First-principles data

* (1 0 0)-oriented SrCu2Ge2 surface (I4/mmm), thickness t = 4.2 Å: SevenNet-l3i5 (machine-learned potential) specific surface energy 0.7 J/m²
* Sr4H3F5 (P-43m): PET-MAD-S 1.6 (machine-learned potential) average volume per atom 16 Å³/atom
* ScTaO4 (I41md), neutral Ta vacancy, 36-atom cell, from the pure elements: MACE-MPA-0 (machine-learned potential) (remark: doubtful) formation energy E_f 17.3 eV
* Ti2SiGe (Pmmm), Ga(Si) defect, with 25% gallium: BLYP DOS within ~0.4 eV of E_F 0.600 states/eV per atom
* HfTiS2Se2 (P2/m): LDA (VWN) DOS within ~0.2 eV of E_F 0.178 states/eV per atom
* TaNbN2 (Imm2), (100) surface, 5.8 Å film: PBEsol mean distance to the closest neighbouring atom 2.061 Å, extent of the slab's atomic coordinates along the surface normal 4.129 Å, shortest nearest-neighbor distance 1.979 Å
* (0 0 1)-oriented C49 titanium disilicide surface, thickness t = 8.9 Å: PBEsol workfunction 4.5 eV; vs experiment: TiSi2 (Fddd): work function = 3.95 eV
* HfZrSi2O8 (I-4), V(Zr) (q = 0) defect, pure-element reservoirs, 60-atom supercell: LDA (remark: doubtful: it includes the strain energy of another functional's geometry) formation energy E_f 17.4 eV
* (1 0 1)-oriented manganese distannide surface (I4/mcm), thickness t = 6.2 Å: PBE (remark: doubtful: it includes the strain energy of another functional's geometry) specific surface energy 0.6 J/m²
* IrO2 (P42/mnm): LDA DOS within ~0.2 eV of E_F 0.502 states/eV per atom
* (1 0 0)-oriented HfZrN2 surface (Pmmn), thickness t = 9.4 Å: PBEsol DOS within ~0.2 eV of E_F 0.519 states/eV per atom
* zinc-blende ZnS (F-43m), H(i) (q = 0) defect, 32-atom simulation cell: vdW-DF-cx net spin magnetic moment per cell 0.926 μB, maximum spin magnetic moment on a single atom 0.318 μB
* V2Mn (P-3m1): SevenNet-l3i5 (machine-learned potential) E_form -0.1 eV per atom
* (0 1 0)-oriented B33 HfNi surface (Cmcm), thickness t = 9.7 Å: PBEsol mean distance to the closest neighbouring atom 2.597 Å, extent of the slab's atomic coordinates along the surface normal 7.425 Å, shortest nearest-neighbor distance 2.574 Å
* AlB3P2As2 (R3m): LDA lowest optical phonon frequency at Γ (imaginary shown as negative) 90.91 cm^-1
* Sr3LaSi8 (C222): MACE-MPA-0 (machine-learned potential) E_form -0.4 eV per atom
* HfSnO4 (I4_1/amd), vanadium substituting for hafnium, on 1 of 4 sublattice sites: r2SCAN net spin magnetic moment per cell 1 μB, maximum spin magnetic moment on a single atom 1.018 μB
* (1 0 0)-oriented LuOs2Si2 surface (I4/mmm), thickness t = 6.2 Å: PBE DOS within ~0.2 eV of E_F 0.758 states/eV per atom
* Ga4AlP5 (R3m), Sn substituting for Ga (site 4 of 4), 25% Sn: PBEsol lattice parameter along the a axis 3.873 Å, c-axis lattice parameter 49.71 Å, mean dopant-site bond length (CN = 4) 2.621 Å, ΔV_atom/V_atom 6.787 %
* (0 1 0)-oriented In2Ga3As4Sb surface (Cm), thickness t = 8.4 Å: PBEsol conduction band minimum below the vacuum level 4.0 eV
* Cd3ZnS4 (P-43m): PBEsol lattice parameter along the a axis 5.705 Å
* (1 0 0)-oriented LaMnRuSi2 surface (I-4m2), thickness t = 6.1 Å: PBEsol mean distance to the closest neighbouring atom 2.509 Å, extent of the slab's atomic coordinates along the surface normal 4.169 Å, shortest nearest-neighbor distance 2.304 Å
* CuZn2AlSe4 (I-42m), Cd substituting for Al, 1 in 4: PBEsol (remark: doubtful: it includes the strain energy of another functional's geometry) substitutional energy 1.5 eV
* Y2ScAlO6 (R-3), V(Y) (q = 0) defect, pure-element reservoirs, 40-atom supercell: MACE-MPA-0 (machine-learned potential) formation energy E_f 11.1 eV
* (0 1 0)-oriented auric oxide surface (Fdd2), thickness t = 12.8 Å: HSE06@PBE conduction band minimum below the vacuum level 6.2 eV
* (11-20)-oriented zinc germanium nitride surface (R3m), thickness t = 6.4 Å: vdW-DF2 ionisation energy 5.9 eV
* FeSi-type AuBe, B(i) (q = 0) defect, 32-atom supercell, Be-rich conditions: revTPSS (remark: doubtful: it includes the strain energy of another functional's geometry) formation energy E_f 1.6 eV
* HfTa (R-3m), (11-20) surface, 10.6 Å film: PBEsol workfunction 3.5 eV
* B20 ruthenium monosilicide, V(Ru) (q = 0) defect, 32-atom supercell, Si-rich conditions: SevenNet-l3i5 (machine-learned potential) formation energy E_f 0.1 eV
* LiGeTaO5 (C2/c), Ga(Ge) defect, on 1 of 4 sublattice sites: PBEsol lattice parameter along the a axis 7.644 Å, length of lattice vector b 8.122 Å, c-axis lattice parameter 7.564 Å, mean dopant-site bond length (CN = 4) 1.832 Å, ΔV_atom/V_atom 0.835 %
* InGaSe2 (C2/m): PET-OMat-S+D3(BJ) (machine-learned potential) Voigt–Reuss–Hill shear modulus 15.41 GPa, polycrystalline Young's modulus (Hill) 38.42 GPa, Poisson's ratio (Voigt–Reuss–Hill average) 0.246
* Al5InGa2P6As2 (P1), As(P) (q = 0) defect (site 6 of 6), pure-element reservoirs, 32-atom supercell: LDA (remark: doubtful: it includes the strain energy of another functional's geometry) formation energy E_f 0.1 eV